Calculations on CaLaNi2Pt6B2 (Cmmm) with r²SCAN yield a mean Bader charge on calcium atoms of 1.47 e, a mean Bader charge on lanthanum atoms of 1.71 e, a mean Bader charge on nickel atoms of 0.12 e, a mean Bader charge on platinum atoms of -0.66 e and a mean Bader charge on boron atoms of 0.27 e.
With r²SCAN, we obtain for Y4CoSn (C2/c) a mean Bader charge on yttrium atoms of 1.19 e, a mean Bader charge on cobalt atoms of -2.41 e and a mean Bader charge on tin atoms of -2.35 e.
With r2SCAN+rVV10, we obtain for C4H8N10O6 (P-1) a mean Bader charge on carbon atoms of 0.79 e, a mean Bader charge on hydrogen atoms of 0.50 e, a mean Bader charge on oxygen atoms of -0.50 e and a mean Bader charge on nitrogen atoms of -0.42 e.
Calculations on Y3Sc3CuTe2 (P-62m) with r²SCAN yield a mean Bader charge on yttrium atoms of 1.26 e, a mean Bader charge on scandium atoms of 0.87 e, a mean Bader charge on copper atoms of -2.67 e and a mean Bader charge on tellurium atoms of -1.85 e.
Calculations on Ba3LaBi2O9 (P-3m1) with r²SCAN yield a mean Bader charge on barium atoms of 1.61 e, a mean Bader charge on lanthanum atoms of 2.10 e, a mean Bader charge on bismuth atoms of 2.38 e and a mean Bader charge on oxygen atoms of -1.30 e.
Calculations on PrZnGa (P63/mmc) with r²SCAN yield a mean Bader charge on praseodymium atoms of 1.43 e, a mean Bader charge on zinc atoms of -0.46 e and a mean Bader charge on gallium atoms of -0.97 e.
With r²SCAN, we obtain for Sr4InSi3 (Pmm2) a mean Bader charge on strontium atoms of 1.32 e, a mean Bader charge on indium atoms of -1.10 e and a mean Bader charge on silicon atoms of -1.39 e.
With r2SCAN+rVV10, we obtain for RbAcSiSe4 (P21/m) a mean Bader charge on rubidium atoms of 0.83 e, a mean Bader charge on actinium atoms of 2.03 e, a mean Bader charge on silicon atoms of 2.25 e and a mean Bader charge on selenium atoms of -1.28 e.
Calculations on Tl2HgBr2 (P21/m) with r2SCAN+rVV10 yield a mean Bader charge on thallium atoms of 0.63 e, a mean Bader charge on mercury atoms of 0.00 e and a mean Bader charge on bromine atoms of -0.63 e.
Calculations on Hf2Cu2Zn15 (R-3m) with r²SCAN yield a mean Bader charge on hafnium atoms of 1.50 e, a mean Bader charge on copper atoms of -0.28 e and a mean Bader charge on zinc atoms of -0.16 e.
With r2SCAN+U, we obtain for Mg14CoFeO16 (Pmmm) a mean Bader charge on magnesium atoms of 1.74 e, a mean Bader charge on cobalt atoms of 1.31 e, a mean Bader charge on iron atoms of 1.39 e and a mean Bader charge on oxygen atoms of -1.70 e.
Calculations on Sr3In(BO3)3 (R-3) with r²SCAN yield a mean Bader charge on strontium atoms of 1.66 e, a mean Bader charge on indium atoms of 2.02 e, a mean Bader charge on boron atoms of 2.40 e and a mean Bader charge on oxygen atoms of -1.57 e.
Calculations on rhodium diarsenide (Pnnm) with r²SCAN yield a mean Bader charge on rhodium atoms of -0.13 e and a mean Bader charge on arsenic atoms of 0.06 e.
Calculations on K2WOCl5 (I4mm) with r2SCAN+U+rVV10 yield a mean Bader charge on potassium atoms of 0.89 e, a mean Bader charge on tungsten atoms of 2.46 e, a mean Bader charge on oxygen atoms of -0.92 e and a mean Bader charge on chlorine atoms of -0.66 e.
With r²SCAN, we obtain for BaLaPt2 (P4/mmm) a mean Bader charge on barium atoms of 1.23 e, a mean Bader charge on lanthanum atoms of 1.54 e and a mean Bader charge on platinum atoms of -1.38 e.
With r2SCAN+U, we obtain for ZnNiCrO(PO4)2 (Pnma) a mean Bader charge on zinc atoms of 1.47 e, a mean Bader charge on nickel atoms of 1.42 e, a mean Bader charge on chromium atoms of 2.11 e, a mean Bader charge on phosphorus atoms of 3.88 e and a mean Bader charge on oxygen atoms of -1.42 e.
Calculations on HfCu6Zn5 (Cmmm) with r²SCAN yield a mean Bader charge on hafnium atoms of 1.49 e, a mean Bader charge on copper atoms of -0.34 e and a mean Bader charge on zinc atoms of 0.11 e.
With r²SCAN, we obtain for Mg6PtZn (I4/mmm) a mean Bader charge on magnesium atoms of 0.85 e, a mean Bader charge on platinum atoms of -3.58 e and a mean Bader charge on zinc atoms of -1.53 e.
Calculations on SrPd3Ga2 (P6/mmm) with r²SCAN yield a mean Bader charge on strontium atoms of 1.41 e, a mean Bader charge on palladium atoms of -0.67 e and a mean Bader charge on gallium atoms of 0.29 e.
With r²SCAN, we obtain for Mg2ZrCo9 (R-3m) a mean Bader charge on magnesium atoms of 1.58 e, a mean Bader charge on zirconium atoms of 1.63 e and a mean Bader charge on cobalt atoms of -0.53 e.
With r²SCAN, we obtain for Cs2Ga2Sb2O7 (P-3m1) a mean Bader charge on cesium atoms of 0.87 e, a mean Bader charge on gallium atoms of 1.96 e, a mean Bader charge on antimony atoms of 1.84 e and a mean Bader charge on oxygen atoms of -1.33 e.
Calculations on plutonium triiodide (Cmcm) with r2SCAN+rVV10 yield a mean Bader charge on plutonium atoms of 1.75 e and a mean Bader charge on iodine atoms of -0.58 e.
Calculations on ordered CsI0.2Br0.8 (Immm) with r2SCAN+rVV10 yield a mean Bader charge on cesium atoms of 0.83 e, a mean Bader charge on iodine atoms of -0.80 e and a mean Bader charge on bromine atoms of -0.84 e.
Calculations on hollandite KIr4O8 (I4/m) with r²SCAN yield a mean Bader charge on potassium atoms of 0.89 e, a mean Bader charge on iridium atoms of 1.70 e and a mean Bader charge on oxygen atoms of -0.96 e.
Calculations on Zr4InGeC2 (P-6m2) with r²SCAN yield a mean Bader charge on zirconium atoms of 1.64 e, a mean Bader charge on indium atoms of -0.96 e, a mean Bader charge on germanium atoms of -1.16 e and a mean Bader charge on carbon atoms of -2.21 e.
With r²SCAN, we obtain for Ni2Zn5 (P4/mbm) a mean Bader charge on nickel atoms of -0.32 e and a mean Bader charge on zinc atoms of 0.13 e.
Calculations on Mg2Ag3Au4 (C2/m) with r²SCAN yield a mean Bader charge on magnesium atoms of 1.63 e, a mean Bader charge on silver atoms of -0.11 e and a mean Bader charge on gold atoms of -0.73 e.
Calculations on LaCo4Ge4 (I4/m) with r²SCAN yield a mean Bader charge on lanthanum atoms of 1.51 e, a mean Bader charge on cobalt atoms of -0.15 e and a mean Bader charge on germanium atoms of -0.23 e.
Calculations on Fe19Si12O48 (P-1) with r2SCAN+U yield a mean Bader charge on iron atoms of 1.76 e, a mean Bader charge on silicon atoms of 3.30 e and a mean Bader charge on oxygen atoms of -1.52 e.
Calculations on Co4NiRh (P-1) with r²SCAN yield a mean Bader charge on cobalt atoms of 0.13 e, a mean Bader charge on nickel atoms of -0.05 e and a mean Bader charge on rhodium atoms of -0.46 e.
Calculations on ordered CoSeI0.5Cl0.5 (Pmm2) with r2SCAN+rVV10 yield a mean Bader charge on cobalt atoms of 0.65 e, a mean Bader charge on selenium atoms of -0.30 e, a mean Bader charge on iodine atoms of -0.17 e and a mean Bader charge on chlorine atoms of -0.54 e.
Calculations on Sc3Pd4Sn (P4/mmm) with r²SCAN yield a mean Bader charge on scandium atoms of 1.62 e, a mean Bader charge on palladium atoms of -1.24 e and a mean Bader charge on tin atoms of 0.12 e.